{"formula": "LaFeS3", "sg": "Pm-3m", "xc": "SCAN", "net magnetization [Bohr magnetons per atom]": 0.70}
{"formula": "Au5AgSn6", "sg": "P-3m1", "xc": "DFT (PBE)", "near-Fermi-level density of states (DOS, window half-width ≈ 0.4 eV) [states/eV per atom]": 0.357}
{"formula": "HfSiCSn", "sg": "Pmm2", "xc": "MS2", "remark": "doubtful: it includes the strain energy of another functional's geometry", "heat of formation [eV atom⁻¹]": 0.42}
{"formula": "tetragonal HfTiN2", "sg": "P4/mmm", "case": "-0.8% uniaxial strain along [110]", "xc": "PET-OMat-S (machine-learned potential)", "remark": "without LO-TO splitting", "ω_max(Γ) [cm-1]": 556}
{"formula": "Zr4Se7S", "case": "2D sheet", "xc": "DFT (PBEsol)", "average nearest-neighbour interatomic distance [angstrom]": 2.616, "thickness between the outermost atoms [angstrom]": 3.366, "a-axis lattice constant [angstrom]": 7.263, "avg. NN distance at the Zr site (6 neighbors) [angstrom]": 2.682}
{"formula": "cubic Ba2TiNbO6", "sg": "Fm-3m", "case": "at 8 GPa", "xc": "DFT (PBE)", "calculated band-gap energy [eV]": 0.00}
{"formula": "monoclinic SnGe3Te4", "sg": "C2/m", "case": "+0.8% uniaxial strain along [001]", "xc": "DFT (PBEsol)", "a-axis lattice constant [angstrom]": 14.02, "b lattice parameter [angstrom]": 4.227, "c [angstrom]": 7.409, "ρ_calc [g cm⁻³]": 6.513, "average nearest-neighbour interatomic distance [angstrom]": 2.952, "minimum first-shell coordination distance d_min of Ge [angstrom]": 2.924}
{"formula": "aurous bromide (AuBr)", "case": "2D sheet", "xc": "DFT (PBEsol)", "average nearest-neighbour interatomic distance [angstrom]": 2.771, "thickness between the outermost atoms [angstrom]": 4.280, "a-axis lattice constant [angstrom]": 4.115, "avg. NN distance at the Au site (7 neighbors) [angstrom]": 2.783}
{"formula": "orthorhombic NaBBr4", "sg": "Cmcm", "xc": "PBE+D3(BJ)", "remark": "doubtful: it relaxed to a cell whose proportions differ from the given one's by over 8%; without LO-TO splitting", "ω_max(Γ) [cm-1]": 583}
{"formula": "CoAg2Cu5", "sg": "P3m1", "xc": "EAM (force field)", "cell volume per atom [Å^3/atom]": 13.4}
{"formula": "In3AlO6", "sg": "R3", "case": "-0.8% biaxial strain in the (0001) plane", "xc": "DFT (PBE)", "remark": "doubtful", "reciprocal of the direction-averaged inverse hole effective mass [m0]": 1.642}
{"formula": "monoclinic MgZn3Se4", "sg": "Cm", "xc": "DFT (PBE)", "remark": "without LO-TO splitting", "ω_max(Γ) [cm-1]": 298}
{"formula": "hexagonal MoReS2Te2", "sg": "P-6m2", "xc": "PBE+D3(BJ)", "a-axis lattice constant [angstrom]": 3.244, "c [angstrom]": 12.96, "ρ_calc [g cm⁻³]": 8.457, "average nearest-neighbour interatomic distance [angstrom]": 2.563}
{"formula": "monoclinic Pb2ZrHfO6", "sg": "Pm", "xc": "DFT-LDA", "reciprocal of the direction-averaged inverse hole effective mass [m0]": 0.573}
{"formula": "hexagonal YNi4Al", "sg": "P-6m2", "xc": "SevenNet-0 (machine-learned potential)", "bulk elastic modulus [GPa]": 136}
{"formula": "orthorhombic Ru3Ni3P4", "sg": "Pmm2", "xc": "DFT (PBE)", "net magnetization [Bohr magnetons per atom]": 0.01}
{"formula": "orthorhombic W2MoO9", "sg": "Cmmm", "case": "+2.4% biaxial strain in the (001) plane", "xc": "DFT (PBEsol)", "remark": "doubtful: the gap is so narrow that the bands may be inverted", "reciprocal of the direction-averaged inverse hole effective mass [m0]": 1.882}
{"formula": "trigonal Al2NP", "sg": "P3m1", "case": "+1% biaxial strain in the (0001) plane", "xc": "r2SCAN meta-GGA", "cell volume per atom [Å^3/atom]": 15.2}
{"formula": "beta-Ge3N4", "sg": "P63/m", "case": "+1.5% uniaxial strain along [0001]", "xc": "SevenNet-l3i5+D3(BJ) (machine-learned potential)", "cell volume per atom [Å^3/atom]": 12.6}
{"formula": "Mg2Pb", "sg": "Fm-3m", "xc": "PW91", "softest optical mode frequency at q = 0 (negative if unstable) [cm-1]": 157.8}
{"formula": "orthorhombic Co3NiSi8", "sg": "Cmmm", "case": "+1.6% biaxial strain in the (001) plane", "xc": "LAK", "near-Fermi-level density of states (DOS, window half-width ≈ 0.4 eV) [states/eV per atom]": 0.248}
{"formula": "monoclinic ZrSnGe3SiN8", "sg": "Pm", "xc": "DFT (PBE)", "cell volume per atom [Å^3/atom]": 13.8}
{"formula": "Ba2ZrTiO6", "sg": "Fm-3m", "xc": "r2SCAN meta-GGA", "heat of formation [eV atom⁻¹]": -3.56}
{"formula": "ScGaMgO4", "sg": "R3m", "xc": "r2SCAN meta-GGA", "remark": "doubtful", "reciprocal of the direction-averaged inverse hole effective mass [m0]": 1.447}
{"formula": "hexagonal La2SSe2", "sg": "P-6m2", "case": "-1.5% biaxial strain in the (10-10) plane, other dimensions held", "xc": "r2SCAN meta-GGA", "calculated minimum direct band gap [eV]": 1.832}
{"formula": "cubic perovskite BaMoO3", "case": "+3% biaxial strain in the (110) plane", "xc": "DFT (PBE)", "softest optical mode frequency at q = 0 (negative if unstable) [cm-1]": 104.7}
{"formula": "trigonal TiSi3O8", "sg": "P3m1", "xc": "revTPSS", "remark": "doubtful: it includes the strain energy of another functional's geometry", "heat of formation [eV atom⁻¹]": -2.82}
{"formula": "monoclinic CoNi7SiGe7", "sg": "Cm", "xc": "DFT (PBEsol)", "a-axis lattice constant [angstrom]": 10.59, "b lattice parameter [angstrom]": 6.769, "c [angstrom]": 5.757, "ρ_calc [g cm⁻³]": 8.098, "average nearest-neighbour interatomic distance [angstrom]": 2.313, "conventional-cell β [deg]": 90.04}
{"formula": "orthorhombic Pt2GeSi", "sg": "Pmc2_1", "case": "+1.5% uniaxial strain along [010]", "xc": "MACE-MPA-0 (machine-learned potential)", "cell volume per atom [Å^3/atom]": 16.0}
{"formula": "monoclinic Si5Ge7", "sg": "C2", "xc": "GFN1-xTB (tight binding)", "cell volume per atom [Å^3/atom]": 21.4}
{"formula": "trigonal Y2Sc3InN6", "sg": "P3m1", "xc": "RPBE", "calculated minimum direct band gap [eV]": 1.206}
{"formula": "monoclinic Au3Cu5Sn8", "sg": "Pm", "xc": "DFT (PBEsol)", "a-axis lattice constant [angstrom]": 7.257, "b lattice parameter [angstrom]": 4.214, "c [angstrom]": 10.39, "ρ_calc [g cm⁻³]": 9.714, "average nearest-neighbour interatomic distance [angstrom]": 2.609, "conventional-cell β [deg]": 90.08}